r2SCAN predicts that LaAu11Ga in C2/m has a magnetic moment of 0.00 μB/atom.
r2SCAN+rVV10 predicts that Ti7Bi in I4/mmm has a magnetic moment of 0.00 μB/atom.
r2SCAN+rVV10 gives Ta4Ru in I4/m a magnetic moment of 0.00 μB/atom.
r2SCAN gives Lu7Nb8VC16 in P-1 a magnetic moment of 0.00 μB/atom.
r2SCAN+rVV10 predicts that Sr2Pd6Sb in C2/m has a magnetic moment of 0.00 μB/atom.
r2SCAN+rVV10 gives InTe in Fm-3m a magnetic moment of 0.00 μB/atom.
r2SCAN+rVV10 predicts that BiAlS3 in Ama2 has a magnetic moment of 0.00 μB/atom.
r2SCAN gives Y15PdAu16 in Fm-3m a magnetic moment of 0.00 μB/atom.